Compound; Symmetry; System; Theory; Remark; Result
stannite-type CuZn₂InS₄; -; (100)-oriented surface, 8.1 Å slab; GGA-PBEsol; -; calculated minimum vertical band gap 1.521 eV
trigonal SnPt₂SSe₅; P3m1, trigonal; neutral platinum vacancy (next to 3 S and 3 Se), 36-atom cell, μi = μi(pure element); LDA; doubtful: it includes the strain energy of another functional's geometry; formation enthalpy 3.81 eV
orthorhombic AgF₃ (silver(III) fluoride); Pnma, orthorhombic; (001)-oriented surface, 8.4 Å slab; PET-MAD-S 1.6 (machine-learned potential); -; surface formation energy 0.43 J/m2
orthorhombic TiCl₂ (titanium(II) chloride); Fmm2, orthorhombic; atomically thin sheet, thickness of 3 layers; r2SCAN+D3(BJ); -; electron affinity 3.41 eV
rock-salt titanium(III) nitride; Fm3̄m, cubic; silicon on the titanium site, 1 in every 27 substituted; r²SCAN; -; substitutional energy 3.80 eV
Ti4CuAl3; R3m; (11-20) surface, 7.1 Å film; EAM (force field); -; surface formation energy 1.33 J/m2
trigonal In₂NP; P3m1, trigonal; carbon on the phosphorus site (site 1 of 2), 1 in every 8 substituted; r²SCAN; -; calculated HOMO-LUMO gap 0.000 eV
trigonal MgRhGa; P31m, trigonal; neutral rhodium vacancy (next to 6 Ga and 3 Mg), 27-atom cell, μi = μi(pure element); BLYP; doubtful: it includes the strain energy of another functional's geometry; formation enthalpy 1.15 eV
orthorhombic Cd₈S₇Se; Pmm2, orthorhombic; -; HSE12; -; "calculated widest band gap in the vicinity of the Fermi level 2.249 eV; calculated HOMO-LUMO gap 2.249 eV"
half-Heusler LiMgBi; F-43m; -; r²SCAN; -; bulk modulus B0 35 GPa
orthorhombic Ba₃CaMg; Cmcm, orthorhombic; -; GGA-PBEsol; -; formation energy 0.03 eV/atom
orthorhombic V₂Ru; Cmcm, orthorhombic; (001)-oriented surface, 10.5 Å slab; r²SCAN; -; surface formation energy 2.95 J/m2
cubic V₆IrNi; Pm3̄, cubic; -; GAM; -; average DOS within approximately ±0.4 eV of the Fermi level 1.093 states/eV per atom
cubic NbCoNiAl; F4̄3m, cubic; (110)-oriented surface, 10.4 Å slab; LDA; doubtful; vacuum work function 4.59 eV
tetragonal SrCaNb₂O₆; I4̄2m, tetragonal; -; vdW-DF-C09; doubtful: it includes the strain energy of another functional's geometry; formation energy -3.13 eV/atom
tetragonal CdZn₂SSe₂; I4̄m2, tetragonal; bismuth on the selenium site, 1 in every 10 substituted; HSE06; -; "calculated widest band gap in the vicinity of the Fermi level 0.800 eV; calculated HOMO-LUMO gap 0.800 eV; total magnetic moment per cell 1 Bohr magnetons; maximum spin magnetic moment on a single atom 0.241 Bohr magnetons"